Computed values

HSE06 predicts that V2WIn (P4/mmm) (remark: doubtful: a missing or small moment may come from starting with too little spin, or none) has a density of states within about 0.2 eV of the Fermi level of 0.648 states/eV per atom and a mean Fermi velocity of 2.704 10⁵ m/s.
LDA gives ZnAg6Al (P-6m2) a density of states within about 0.2 eV of the Fermi level of 0.319 states/eV per atom.
HSE03+SOC gives GeSbSe3 (R3m) (using the GeSbTe3 cell parameters) a density of states within about 0.2 eV of the Fermi level of 0.886 states/eV per atom.
LDA predicts that AgAuSn4 (P4/mmm) has a density of states within about 0.2 eV of the Fermi level of 0.584 states/eV per atom.
PBEsol+SOC predicts that ordered Sn0.5Ge1.5C (Cm) has a density of states within about 0.2 eV of the Fermi level of 0.293 states/eV per atom.
rVV10 predicts that alpha-As (-1% uniaxial strain parallel to [11-20]) has a density of states within about 0.2 eV of the Fermi level of 0.117 states/eV per atom, an energy relative to the unstrained cell of 0.540 meV/atom and a uniaxial stress, positive in tension of -0.730 GPa.
TM predicts that CsCl-type MnPd (biaxially strained by -2.4% in the (001) plane) (remark: not the ground state) has a density of states within about 0.2 eV of the Fermi level of 0.454 states/eV per atom, a mean Fermi velocity of 5.363 10⁵ m/s, a spin polarisation near the Fermi level of -43.15 %, a largest spin moment on one atom of 3.964 μB and a mean in-plane stress, positive in tension of 1.567 GPa. Measurements on unstrained MnPd (P4/mmm) find an ordered moment of 4.4 μB (for Mn, neutron diffraction).
HSE06 predicts that HfZn2 (P6/mmm) has a density of states within about 0.2 eV of the Fermi level of 0.437 states/eV per atom and a mean Fermi velocity of 6.269 10⁵ m/s.
LDA gives Li2BaSbP (I4mm) (using the Li2BaAsP cell parameters) a density of states within about 0.2 eV of the Fermi level of 0.119 states/eV per atom.
r2SCAN predicts that HfNb2Mo3 (Amm2) (on the lattice of TiNb2Mo3) has a density of states within about 0.2 eV of the Fermi level of 0.839 states/eV per atom, a Drude plasma energy (mean over directions) of 6.896 eV and a resistivity times mean free path, ρλ (mean over directions) of 6.774 10⁻¹⁶ Ω m².
MS2 gives ordered ZnSe0.25Te0.75 (P4/mmm) a density of states within about 0.2 eV of the Fermi level of 0.428 states/eV per atom.
PBEsol predicts that TiNbAu (P4/nmm) (+2.4% uniaxial strain along [100], other dimensions held) has a density of states within about 0.2 eV of the Fermi level of 0.923 states/eV per atom, an energy relative to the unstrained cell of 6.427 meV/atom and a uniaxial stress, positive in tension of 5.068 GPa.
PBEsol predicts that LaCuAl3 (I4mm) has a density of states within about 0.2 eV of the Fermi level of 0.274 states/eV per atom.
r2SCAN gives Sr2LuWO6 (C2/m) a density of states within about 0.2 eV of the Fermi level of 0.353 states/eV per atom.
HSE06 predicts that Sr2Ir2GaSi (P4mm) (using the Sr2Ir2GaGe cell parameters) has a density of states within about 0.2 eV of the Fermi level of 0.393 states/eV per atom.
rev-vdW-DF2 predicts that HfSnSe2Te2 (P-3m1) (-1.2% uniaxial strain parallel to [0001]) has a density of states within about 0.2 eV of the Fermi level of 0.176 states/eV per atom, an energy relative to the unstrained cell of 0.493 meV/atom and a uniaxial stress, positive in tension of -0.375 GPa.
r2SCAN predicts that PdAuZn (Cm) has a density of states within about 0.2 eV of the Fermi level of 0.213 states/eV per atom.
PBEsol predicts that BaRh2Sn (R-3m) (uniaxial ε_[0001] = +1.5%, ε⊥ = 0) has a density of states within about 0.2 eV of the Fermi level of 0.714 states/eV per atom, a mean Fermi velocity of 4.324 10⁵ m/s, an energy relative to the unstrained cell of 1.451 meV/atom and a uniaxial stress, positive in tension of 1.254 GPa.
r2SCAN predicts that Ti3Mo3N4 (P4mm) has a density of states within about 0.2 eV of the Fermi level of 0.534 states/eV per atom.
PBEsol predicts that Ti2Se (P63/mmc) has a density of states within about 0.2 eV of the Fermi level of 0.603 states/eV per atom.
HISS gives Rb2In2PbSn (P4mm) (+3.6% shear strain between [001] and [110]) (remark: doubtful) a density of states within about 0.2 eV of the Fermi level of 0.161 states/eV per atom.
PBEsol gives PtZnAg2 (P-6m2) a density of states within about 0.2 eV of the Fermi level of 0.357 states/eV per atom, a mean Fermi velocity of 8.473 10⁵ m/s, a shear modulus (Hill average) of 49.20 GPa, a Young's modulus (Hill average) of 133.4 GPa, an elastic constant C11 of 239.1 GPa and an elastic constant C12 of 128.2 GPa.
AM05 predicts that VNb (Fd-3m) has a density of states within about 0.2 eV of the Fermi level of 1.569 states/eV per atom and a mean Fermi velocity of 4.080 10⁵ m/s.
r2SCAN-L gives BaAg2As2 (I4/mmm) a density of states within about 0.2 eV of the Fermi level of 0.372 states/eV per atom.